DFT-PBEsol gives Sr2ScNbO6 (Amm2) (+3% biaxial strain in the (010) plane, other dimensions held) a mean in-plane stress, positive in tension of 7.966 GPa.
DFT-PBE gives Lu2TaNbO8 (P2) ((010)-plane biaxial strain: +2.4%, cell clamped out of plane) a mean in-plane stress, positive in tension of 8.620 GPa.
PW91 predicts that Ag3Cu2In (P-6m2) ((0001) biaxial strain, ε = -1.5%) has a mean in-plane stress, positive in tension of -3.021 GPa.
DFT-r2SCAN gives Bi2Se (P-3m1) ((10-10) biaxial strain, ε = +3%) a mean in-plane stress, positive in tension of 1.333 GPa.
DFT (LDA) predicts that In3AlO6 (R3) ((0001) biaxial strain, ε = +1.6%) has a mean in-plane stress, positive in tension of 6.051 GPa.
DFT-PBEsol gives Mg2CdZnO4 (C2/m) ((100)-plane biaxial strain: +2%, cell clamped out of plane) a mean in-plane stress, positive in tension of 6.766 GPa.
DFT-PBEsol gives β-tridymite SiO2 (P63/mmc) (+2% biaxial strain in the (0001) plane) a mean in-plane stress, positive in tension of 5.501 GPa.
DFT-r2SCAN gives Al2O3 (Pna21) (+2.4% biaxial strain in the (010) plane) a mean in-plane stress, positive in tension of 9.185 GPa.
DFT-PBEsol predicts that SrCuZnGe2 (I-4m2) ((001) biaxial strain, ε = -0.75%) (remark: doubtful) has a mean in-plane stress, positive in tension of -0.987 GPa.
rSCAN gives rhombohedral RbGeI3 ((10-10) biaxial strain, ε = -1.5%) a mean in-plane stress, positive in tension of -0.282 GPa.
rev-vdW-DF2 gives CsSnBrI2 perovskite (P4/mmm) (-1.5% biaxial strain in the (001) plane) a mean in-plane stress, positive in tension of -0.737 GPa.
DFT (LDA) predicts that L10 PtZn ((001) biaxial strain, ε = -2%) (remark: doubtful) has a mean in-plane stress, positive in tension of -4.748 GPa.